Simulation summary

Compound; Space group; Functional; Result
Co3Pd5; Cmmm; r2SCAN meta-GGA; "occupation n_3d per Co atom 7.6; mean energy of the filled cobalt 3d states measured from the Fermi level -2.70 eV; occupation n_4d per Pd atom 9.3; mean energy of the filled palladium 4d states measured from the Fermi level -3.09 eV"
Sb₂Se; Cmm2; r2SCAN+rVV10; "occupation n_5s per Sb atom 1.8; mean energy of the filled antimony 5s states measured from the Fermi level -9.32 eV; occupation n_5p per Sb atom 3.0; mean energy of the filled antimony 5p states measured from the Fermi level -3.77 eV; occupation n_4p per Se atom 4.4; mean energy of the filled selenium 4p states measured from the Fermi level -3.32 eV"
PHSF2; P21/c; r2SCAN+rVV10; "occupation n_2p per F atom 5.4; normalized first moment of the occupied F 2p projected density of states about the VBM -6.08 eV"
lithium lead chromium oxide (Li₄PbCrO₆); C2; r2SCAN meta-GGA; "occupation n_6s per Pb atom 0.9; normalized first moment of the occupied Pb 6s projected density of states about the VBM -7.49 eV; occupation n_6p per Pb atom 0.9; normalized first moment of the occupied Pb 6p projected density of states about the VBM -4.26 eV; occupation n_3d per Cr atom 3.9; normalized first moment of the occupied Cr 3d projected density of states about the VBM -2.82 eV"
BiSc₄N₂S; P-6m2; r2SCAN meta-GGA; "occupation n_2p per N atom 4.2; mean energy of the filled nitrogen 2p states measured from the Fermi level -4.34 eV; occupation n_3p per S atom 4.8; mean energy of the filled sulfur 3p states measured from the Fermi level -4.78 eV"
ordered BaMg₀.₅Zn₀.₅; P4/mmm; r2SCAN meta-GGA; "occupation n_5p per Ba atom 6.0; mean energy of the filled barium 5p states measured from the Fermi level -14.18 eV; occupation n_3d per Zn atom 10; mean energy of the filled zinc 3d states measured from the Fermi level -7.09 eV"
strontium palladium phosphide (SrPdP); Pmc2₁; r2SCAN meta-GGA; "occupation n_4d per Pd atom 9.4; normalized first moment of the occupied Pd 4d projected density of states about the VBM -3.48 eV; occupation n_3p per P atom 4.3; normalized first moment of the occupied P 3p projected density of states about the VBM -2.93 eV"
praseodymium cobalt germanide (PrCoGe₂); Cmcm; r2SCAN meta-GGA; "occupation n_4p per Ge atom 2.8; mean energy of the filled germanium 4p states measured from the Fermi level -3.07 eV"
Y-Ru-Rh compound Y₂RuRh; P4/mmm; r2SCAN meta-GGA; "occupation n_4d per Y atom 2.0; mean energy of the filled yttrium 4d states measured from the Fermi level -2.02 eV; occupation n_4d per Ru atom 7.5; mean energy of the filled ruthenium 4d states measured from the Fermi level -1.45 eV; occupation n_4d per Rh atom 8.5; mean energy of the filled rhodium 4d states measured from the Fermi level -2.20 eV"
AcGeMoO₆; P312; r2SCAN+U; "occupation n_4p per Ge atom 0.9; normalized first moment of the occupied Ge 4p projected density of states about the VBM -5.73 eV; occupation n_4d per Mo atom 3.4; normalized first moment of the occupied Mo 4d projected density of states about the VBM -4.64 eV; occupation n_2p per O atom 4.8; normalized first moment of the occupied O 2p projected density of states about the VBM -3.63 eV"
Ag-Au-Zn compound AgAu₇Zn₂; I4/mmm; r2SCAN meta-GGA; "occupation n_4d per Ag atom 9.9; mean energy of the filled silver 4d states measured from the Fermi level -4.56 eV; occupation n_5d per Au atom 9.8; mean energy of the filled gold 5d states measured from the Fermi level -4.53 eV; occupation n_3d per Zn atom 10; mean energy of the filled zinc 3d states measured from the Fermi level -7.61 eV"
indium tantalum fluoride (InTaF₆); P1; r2SCAN meta-GGA; "occupation n_2p per F atom 5.5; normalized first moment of the occupied F 2p projected density of states about the VBM -4.14 eV"